Simulation summary

trigonal Mg$_{6}$S$_{5}$Se [P3m1, trigonal] by PBE+D3(BJ) → directional harmonic mean hole mass ⟨1/m$_{h}$*⟩⁻¹ 0.722 mₑ
hexagonal Ga$_{3}$AlB$_{4}$N$_{4}$P$_{4}$ [P$\bar{6}$m2, hexagonal], using the AlGa$_{3}$B$_{4}$N$_{4}$As$_{4}$ cell parameters by PBE+D3(BJ) (remark: doubtful: the gap is so narrow that the bands may be inverted) → directional harmonic mean hole mass ⟨1/m$_{h}$*⟩⁻¹ 1.165 mₑ
rhombohedral Ga$_{2}$InN$_{3}$ [R3, rhombohedral] by mBJ → directional harmonic mean hole mass ⟨1/m$_{h}$*⟩⁻¹ 0.526 mₑ
orthorhombic SnSr$_{2}$S$_{4}$ [Ama2, orthorhombic], +2% axial strain along [100] at fixed cross-section by DFT (r2SCAN) → directional harmonic mean hole mass ⟨1/m$_{h}$*⟩⁻¹ 1.317 mₑ, strain energy E$_{s}$ 1.639 meV/atom, applied uniaxial stress (σ > 0 for tension) 1.026 GPa
orthorhombic Ni$_{3}$Cs$_{2}$P$_{2}$I$_{2}$ [Fmm2, orthorhombic], -0.5% (100) biaxial strain by DFT-PBEsol (remark: doubtful) → directional harmonic mean hole mass ⟨1/m$_{h}$*⟩⁻¹ 2.870 mₑ
orthorhombic Ta$_{2}$O$_{5}$ [Cmmm, orthorhombic], +3% axial strain along [100] at fixed cross-section by DFT-PBE → directional harmonic mean hole mass ⟨1/m$_{h}$*⟩⁻¹ 2.337 mₑ, strain energy E$_{s}$ 12.89 meV/atom, applied uniaxial stress (σ > 0 for tension) 9.777 GPa
trigonal PbHgSe$_{2}$ [P3m1, trigonal] by mBJ → directional harmonic mean hole mass ⟨1/m$_{h}$*⟩⁻¹ 0.701 mₑ
orthorhombic PbRbI$_{2}$Br [Pmmm, orthorhombic] by PBE+D3(BJ) → directional harmonic mean hole mass ⟨1/m$_{h}$*⟩⁻¹ 0.370 mₑ
rhombohedral ordered CdS$_{0.8}$Se$_{0.2}$ [R3m, rhombohedral] by LAK → directional harmonic mean hole mass ⟨1/m$_{h}$*⟩⁻¹ 0.464 mₑ
BaSrHfZrO6 [Pmmm], +0.75% shear strain between [001] and [010] by DFT-PBE (remark: doubtful: the cells may differ in a second way, such as a distortion that only some of them made, so their differences needn't come from the stated change) → directional harmonic mean hole mass ⟨1/m$_{h}$*⟩⁻¹ 1.189 mₑ
CaZn5O6 [P-4m2] by DFT-PBE → directional harmonic mean hole mass ⟨1/m$_{h}$*⟩⁻¹ 1.706 mₑ
rhombohedral ordered W$_{0.5}$Mo$_{0.5}$S$_{2}$ [R3m, rhombohedral], +2.4% biaxial strain in (0001), no Poisson relaxation by PBE+D3(BJ) → directional harmonic mean hole mass ⟨1/m$_{h}$*⟩⁻¹ 0.612 mₑ, strain energy E$_{s}$ 17.42 meV/atom, mean in-plane stress σ$_{∥}$ (positive = tensile) 6.588 GPa
double perovskite AlSr$_{2}$SbO$_{6}$, under uniaxial strain of +2.25% in the [110] direction by DFT-PBE → directional harmonic mean hole mass ⟨1/m$_{h}$*⟩⁻¹ 0.976 mₑ, strain energy E$_{s}$ 4.601 meV/atom, applied uniaxial stress (σ > 0 for tension) 5.554 GPa
KLaSn2O6 [P4/mmm] by vdW-DF-cx (remark: doubtful) → directional harmonic mean hole mass ⟨1/m$_{h}$*⟩⁻¹ 1.886 mₑ
sinoite (Si$_{2}$N$_{2}$O), under uniaxial strain of -2.4% in the [100] direction by DFT-PBE (remark: doubtful) → directional harmonic mean hole mass ⟨1/m$_{h}$*⟩⁻¹ 3.103 mₑ
orthorhombic HfGeSi$_{2}$O$_{8}$ [Pmmm, orthorhombic], external pressure of 10 GPa by DFT (r2SCAN) → directional harmonic mean hole mass ⟨1/m$_{h}$*⟩⁻¹ 1.622 mₑ